{"formula": "dissociation of adsorbed SiH₂Cl₂ into adsorbed SiHCl₂ and adsorbed H on Si-terminated MnP-type RhSi(011) (axes b < a < c) precovered with 12.6 Si atoms/nm²", "case": "periodic surface cell of 1.58 square nanometres", "xc": "harmonic transition-state theory on optB88-vdW//rev-vdW-DF2", "remark": "the same calculation in rev-vdW-DF2 missed its lab check on clean surfaces' barriers; the search may have missed a lower arrangement of the layer", "log10(k1/s⁻¹), forward step, T = 200 °C": 6.7, "log10(k1/s⁻¹), forward step, T = 300 °C": 7.5, "log10(k1/s⁻¹), forward step, T = 400 °C": 8.1, "log10 of the site-normalized backward rate constant in s⁻¹ at unit coverages, 300 °C": 1.6, "common logarithm of the reaction probability per molecule striking the surface from the gas at 300 °C": -4.0}